According to r2SCAN-D4/SMD//B3LYP-D4, the aqueous cleavage of the Si-O bond of Si(OSiH3)F2-OSiH3 (a cluster model of SiO2) by water (4 further explicit waters, in pure water, associative path) (remark: this method missed its lab check) has a ΔGRC relative to isolated reactants (T = 25 °C) of 24.9 kJ/mol, a ΔG of TS1 for Si-O bond formation at 25 °C with respect to the separate reactants of 42.5 kJ/mol, a ΔG(INT1, adduct) at 25 °C relative to separated reactants of 23.7 kJ/mol, a ΔG of TS2 vs. separated reactants (H transfer, 25 °C) of 21.1 kJ/mol, a Gibbs free energy change from the separated reactants to the second intermediate, an adduct, at 25 °C of 16.3 kJ/mol and a free energy at 25 °C of the third activated complex (2 hydrogen transfers) with the separated reactants taken as zero of 33.7 kJ/mol.
According to PBE0-D3(BJ)/SMD//B3LYP-D4, the wet-etch step in which aqueous OH⁻ breaks the Si-H bond of the silicon model cluster Si(SiH3)3-H (1 additional explicit water molecule(s), etchant 1 mol/L, associative pathway) (remark: this method missed its lab check; with so few waters the separated reactants lie too high, so the etchant seems too reactive) has a ΔGRC relative to isolated reactants (T = 25 °C) of 29.1 kJ/mol, a ΔG of TS1 for Si-O bond formation at 25 °C with respect to the separate reactants of 38.6 kJ/mol, a free energy ΔG of the reaction intermediate referenced to infinitely separated reactants (adduct, 25 °C) of 11.5 kJ/mol, a Gibbs energy change from the separated reactants to transition state 2 (Si–H bond scission accompanied by hydrogen transfer) at 25 °C of 49.9 kJ/mol and a Gibbs free energy of the product complex relative to the separated reactants at 25 °C of -53.5 kJ/mol.
According to LC-ωPBE-D3(BJ)/SMD//B3LYP-D4, the aqueous oxidation of the Ge-Ge bond of Ge(OGeH3)2(GeH3)-GeH3 (a cluster model of germanium under its native oxide) by HO2⁻ (3 additional explicit water molecules, 1 M etchant, stepwise oxidation) (remark: this method missed its lab check) has a ΔGRC relative to isolated reactants (T = 25 °C) of 21.2 kJ/mol, a free energy ΔG of the reaction intermediate referenced to infinitely separated reactants (adduct, 25 °C) of 20.8 kJ/mol, a G_rel of TS2 (Ge–O formation, Ge–Ge and O–O scission, 25 °C, zero at isolated reactants) of 100.6 kJ/mol and a Gibbs free energy of the product complex relative to the separated reactants at 25 °C of -364.5 kJ/mol.
At the ωB97M-V/C-PCM//B3LYP-D4 level, the aqueous cleavage of the Si-O bond of Si(OSiH3)(OH)2-OSiH3 (a cluster model of SiO2) by F⁻ (6 further explicit waters, etchant at 1 mol/L, associative path) (remark: this method missed its lab check) shows a ΔGRC relative to isolated reactants (T = 25 °C) of 5.3 kJ/mol, a ΔG of TS1 for Si-F bond formation at 25 °C with respect to the separate reactants of 29.0 kJ/mol, a free energy ΔG of the reaction intermediate referenced to infinitely separated reactants (adduct, 25 °C) of 10.6 kJ/mol, a Gibbs free energy change ΔG on going from the separated reactants to the second TS (Si–O scission) at 25 °C of 53.3 kJ/mol and a Gibbs free energy of the product complex relative to the separated reactants at 25 °C of 20.6 kJ/mol.
According to LC-ωPBE-D3(BJ)/SMD//B3LYP-D4, H2O2/F⁻ oxidation of the Si-Si bond in the silicon cluster model Si(SiH3)3-SiH3, in water (stepwise oxidation by 1 molar preassociated etchant with 3 added explicit waters) (remark: this method missed its lab check) has a ΔGRC relative to isolated reactants (T = 25 °C) of 21.0 kJ/mol, a ΔG of INT relative to isolated reactants at 25 °C (bond broken, vacated site empty) of 53.9 kJ/mol, a Gibbs energy of the second transition state relative to the separated reactants (2 Si-O bonds form, O-O breaks and H transfer, 25 °C) of 126.0 kJ/mol and a Gibbs free energy of the product complex relative to the separated reactants at 25 °C of -443.2 kJ/mol.
According to DLPNO-CCSD(T)/CBS//B3LYP-D4 plus ωB97M-V/SMD solvation, acid hydrolysis of the Si–O bond in the SiO2 cluster model Si(OH)2F-OSi(OH)3 by aqueous H3O⁺ (no additional explicit waters, 1 M etchant, associative pathway) (remark: this method missed its lab check; with so few waters the separated reactants lie too high, so the etchant seems too reactive) has a ΔGRC relative to isolated reactants (T = 25 °C) of -5.2 kJ/mol, a G_rel of the Si–O bond-forming, H-transfer transition state TS1 (25 °C, zero at separated reactants) of 92.5 kJ/mol, a free energy ΔG of the reaction intermediate referenced to infinitely separated reactants (adduct, 25 °C) of 62.4 kJ/mol, a G_rel of transition state 2 (H transfer and Si–O bond rupture, 25 °C, zero at the isolated reactants) of 81.7 kJ/mol and a Gibbs free energy of the product complex relative to the separated reactants at 25 °C of 46.6 kJ/mol.
At the r2SCAN-D4/SMD//B3LYP-D4 level, acid hydrolysis of the Ge–O bond in the SiGe cluster model Ge(SiH3)3-OH by aqueous H3O⁺ (3 additional explicit H₂O, etchant at 1 mol L⁻¹, associative reaction path) (remark: this method missed its lab check) shows a ΔGRC relative to isolated reactants (T = 25 °C) of 20.9 kJ/mol, a G_rel of the Ge–O bond-forming, H-transfer transition state TS1 (25 °C, zero at separated reactants) of 34.9 kJ/mol, a G_rel of transition state 2 (H transfer and Ge–O bond rupture, 25 °C, zero at the isolated reactants) of 31.4 kJ/mol and a Gibbs free energy of the product complex relative to the separated reactants at 25 °C of 19.3 kJ/mol.
According to ωB97M-V/C-PCM//B3LYP-D4, the aqueous oxidation of the Si-Si bond of SiH2-SiH2 in the ring SiH2(SiH2)5 (a cluster model of amorphous silicon) by peracetic acid (3 further explicit waters, etchant at 1 mol/L, one-step oxidation) (remark: this method missed its lab check) has a ΔGRC relative to isolated reactants (T = 25 °C) of 31.4 kJ/mol, a Gibbs energy barrier ΔG‡ from separated reactants, Si-Si and O-O rupture with 2 Si-O bonds formed and 4 H transfers, 25 °C of 128.0 kJ/mol and a Gibbs free energy of the product complex relative to the separated reactants at 25 °C of -449.6 kJ/mol.